{"formula": "Fe4 W1 Zn1", "sg": "F-43m", "case": "neutral Fe on the Zn site (Fe_Zn), 24-atom host supercell", "xc": "BLYP", "density of states within about 0.4 eV of the Fermi level [states/eV per atom]": 0.985, "spin polarisation near the Fermi level [%]": -15.31, "net spin moment of the cell [μB]": 26.38, "largest spin moment on one atom [μB]": 2.468}
{"formula": "Sc2IrCu", "sg": "Fm-3m", "case": "W substituting for Sc, 1 in 16", "xc": "HSEsol", "density of states within about 0.4 eV of the Fermi level [states/eV per atom]": 0.493}
{"formula": "Au1 La5 Rh2", "sg": "Fmmm", "case": "neutral Rh vacancy (V_Rh) (site 1 of 2), 32-atom host supercell", "xc": "HISS", "density of states within about 0.4 eV of the Fermi level [states/eV per atom]": 0.920}
{"formula": "Ca1 Ga2 Rh3", "sg": "P6/mmm", "case": "neutral Rh vacancy (V_Rh), 36-atom host supercell", "xc": "HSE", "density of states within about 0.4 eV of the Fermi level [states/eV per atom]": 0.392}
{"formula": "C7 Hf4 Nb2 Ti1", "sg": "Imm2", "case": "Ta-for-Nb substitution (Ta_Nb) (site 1 of 2), 1/4 substitution", "xc": "r2SCAN+SOC", "density of states within about 0.4 eV of the Fermi level [states/eV per atom]": 0.230}
{"formula": "Nb3 S1", "sg": "Pm-3n", "xc": "r²SCAN", "density of states within about 0.4 eV of the Fermi level [states/eV per atom]": 0.509, "shear modulus (Hill average) [GPa]": 79.38, "Young's modulus (Hill average) [GPa]": 206.3, "elastic constant C11 [GPa]": 279.7, "elastic constant C12 [GPa]": 117.7, "elastic constant C44 [GPa]": 78.31}
{"formula": "Ca1 In4 Zn1", "sg": "Cmcm", "xc": "HSE", "remark": "doubtful", "density of states within about 0.4 eV of the Fermi level [states/eV per atom]": 0.321}
{"formula": "As2 Pd7 Zr1", "sg": "Fmmm", "xc": "GGA-PBEsol", "density of states within about 0.4 eV of the Fermi level [states/eV per atom]": 0.424}
{"formula": "Sc3Pd2Zn7", "sg": "C2/m", "xc": "r²SCAN", "density of states within about 0.4 eV of the Fermi level [states/eV per atom]": 0.687}
{"formula": "Hf4 Ru7 Si6", "sg": "Im-3m", "case": "neutral Hf vacancy (V_Hf), 34-atom host supercell", "xc": "HSE", "density of states within about 0.4 eV of the Fermi level [states/eV per atom]": 0.406}
{"formula": "Cr1 Fr1 N2", "sg": "Fd-3m", "xc": "optB88-vdW", "density of states within about 0.4 eV of the Fermi level [states/eV per atom]": 0.427}
{"formula": "Pd1 Rh6 Ru1", "sg": "P4/mmm", "case": "neutral Rh on the Pd site (Rh_Pd), 32-atom host supercell", "xc": "GGA-PBEsol", "density of states within about 0.4 eV of the Fermi level [states/eV per atom]": 1.225}
{"formula": "TiPdZn2", "sg": "F-43m", "case": "neutral Zn vacancy (next to 4 Pd and 4 Zn), 32-atom cell", "xc": "WC", "density of states within about 0.4 eV of the Fermi level [states/eV per atom]": 0.553}
{"formula": "Mg5 Pt3", "sg": "P-1", "case": "neutral Pt vacancy (V_Pt) (8-fold site), 32-atom host supercell", "xc": "WC", "density of states within about 0.4 eV of the Fermi level [states/eV per atom]": 0.343}
{"formula": "NbRh5Si", "sg": "P4/mmm", "case": "neutral Rh-on-Nb antisite, 28-atom cell", "xc": "HSE", "density of states within about 0.4 eV of the Fermi level [states/eV per atom]": 0.618}
{"formula": "Co1 Mn4 Ni15", "sg": "P4/mmm", "case": "Cu-for-Mn substitution (Cu_Mn) (site 1 of 2), x_Cu = 25%", "xc": "HSEsol", "density of states within about 0.4 eV of the Fermi level [states/eV per atom]": 0.322, "spin polarisation near the Fermi level [%]": -30.71, "net spin moment of the cell [μB]": 23.96, "largest spin moment on one atom [μB]": 3.890}
{"formula": "MoSi2-type Au2Al", "case": "Zn-for-Al substitution (Zn_Al), 1/16 substitution", "xc": "HSE", "density of states within about 0.4 eV of the Fermi level [states/eV per atom]": 0.217}
{"formula": "PtSeTe", "sg": "P3m1", "case": "neutral Se vacancy (site 4 of 4), 36-atom cell", "xc": "HSE", "density of states within about 0.4 eV of the Fermi level [states/eV per atom]": 0.279}
{"formula": "Zr3AlC2 MAX phase", "case": "Pd-for-Al substitution (Pd_Al), 1/6 substitution", "xc": "OFR2", "density of states within about 0.4 eV of the Fermi level [states/eV per atom]": 0.337}
{"formula": "Mo1 Ru5 Ta2 W2", "sg": "P2/m", "xc": "HSE", "density of states within about 0.4 eV of the Fermi level [states/eV per atom]": 0.432}
{"formula": "V3Au2", "sg": "I4/mmm", "case": "neutral V vacancy (8-fold site), 25-atom cell", "xc": "GGA-PBEsol", "density of states within about 0.4 eV of the Fermi level [states/eV per atom]": 0.868}
{"formula": "MgCu4Sn-type MgPrNi4", "xc": "r²SCAN", "density of states within about 0.4 eV of the Fermi level [states/eV per atom]": 1.180, "spin polarisation near the Fermi level [%]": 64.19, "largest spin moment on one atom [μB]": 1.941}
{"formula": "SnSTe", "sg": "Imma", "xc": "HSE", "density of states within about 0.4 eV of the Fermi level [states/eV per atom]": 0.148}
{"formula": "Al1 Nb6 V1", "sg": "Pm-3", "xc": "rVV10", "density of states within about 0.4 eV of the Fermi level [states/eV per atom]": 1.071}
{"formula": "Hf5 Si3", "sg": "P6_3/mcm", "case": "Sc-for-Hf substitution (Sc_Hf) (15-fold site), x_Sc = 5%", "xc": "r²SCAN", "density of states within about 0.4 eV of the Fermi level [states/eV per atom]": 0.439}
{"formula": "Sc2 Si1 Te1", "sg": "R-3m", "case": "P-for-Si substitution (P_Si), 1/7 substitution", "xc": "GGA-PBEsol", "density of states within about 0.4 eV of the Fermi level [states/eV per atom]": 0.262}
{"formula": "La3ScSn12", "sg": "P4/mmm", "xc": "r2SCAN+SOC", "density of states within about 0.4 eV of the Fermi level [states/eV per atom]": 0.528}
{"formula": "As1 Hf1 Sb1 Zr1", "sg": "P-3m1", "case": "P-for-As substitution (P_As) (next to 6 Zr), 1/8 substitution", "xc": "GGA-PBEsol", "density of states within about 0.4 eV of the Fermi level [states/eV per atom]": 0.288}
{"formula": "Ir2Ni3Cu3Al8", "sg": "P4mm", "case": "neutral Ir vacancy (8-fold site), 32-atom cell", "xc": "r²SCAN", "density of states within about 0.4 eV of the Fermi level [states/eV per atom]": 0.297}
{"formula": "Mn2 O7 Sb2", "sg": "Fd-3m", "case": "neutral Mn vacancy (V_Mn), 44-atom host supercell", "xc": "r²SCAN", "remark": "not the ground state", "density of states within about 0.4 eV of the Fermi level [states/eV per atom]": 0.120, "spin polarisation near the Fermi level [%]": 99.60, "net spin moment of the cell [μB]": 33, "largest spin moment on one atom [μB]": 4.616}
{"formula": "F1 S2 Sn1 Sr1", "sg": "P4/nmm", "case": "neutral Sn vacancy (V_Sn), 40-atom host supercell", "xc": "GGA-PBEsol", "density of states within about 0.4 eV of the Fermi level [states/eV per atom]": 0.327}
{"formula": "TaPd9Zn2", "sg": "P4/mmm", "xc": "HISS", "density of states within about 0.4 eV of the Fermi level [states/eV per atom]": 0.425}